DFT results

Cl2INY2 (space group C2/m) | r2SCAN+rVV10 | shortest Y–N bond length 2.22 Å | shortest Y–Cl bond length 2.73 Å | shortest Y–I bond length 3.10 Å
NaBa3Ir2O9 (space group P63/mmc) | r2SCAN | shortest Ir–O bond length 1.88 Å | shortest Na–O bond length 2.23 Å | shortest Ba–O bond length 2.94 Å
Br12Ce7Tc (space group R-3) | r2SCAN+U | shortest Ce–Tc bond length 2.79 Å | shortest Ce–Br bond length 3.02 Å
Al2Tb3 (space group P4_2/mnm) | r2SCAN | minimum Al–Al interatomic distance 2.76 Å | shortest Tb–Al bond length 3.08 Å
Cu3Mg2Pt4 (space group C2/m) | r2SCAN | minimum Cu–Cu interatomic distance 2.52 Å | shortest Pt–Cu bond length 2.64 Å | shortest Mg–Pt bond length 2.69 Å
Pd2PtTi2 (space group Cmcm) | r2SCAN | shortest Ti–Pd bond length 2.63 Å | shortest Ti–Pt bond length 2.69 Å
AuGaTi (space group Immm) | r2SCAN | minimum Ga–Ga interatomic distance 2.49 Å | shortest Au–Ga bond length 2.53 Å | minimum Ti–Ti interatomic distance 2.86 Å
Ba7Pt5 (space group C2/m) | r2SCAN | shortest Ba–Pt bond length 3.10 Å
I2S3Tl8 (space group C2/m) | r2SCAN+rVV10 | shortest Tl–S bond length 2.90 Å | shortest Tl–I bond length 3.21 Å
AsBaBrYb (space group R3m) | r2SCAN+rVV10 | shortest Yb–As bond length 2.90 Å | shortest Ba–As bond length 3.18 Å | shortest Yb–Br bond length 3.18 Å
Cs3Sb2(NO3)3F6 (space group C2/c) | r2SCAN | shortest N–O bond length 1.24 Å | shortest Sb–F bond length 1.97 Å | shortest Cs–O bond length 3.06 Å | shortest Cs–F bond length 3.09 Å
NaNpTe3Tl (space group P2_1/m) | r2SCAN+rVV10 | shortest Np–Te bond length 2.97 Å | shortest Na–Te bond length 3.19 Å | shortest Tl–Te bond length 3.28 Å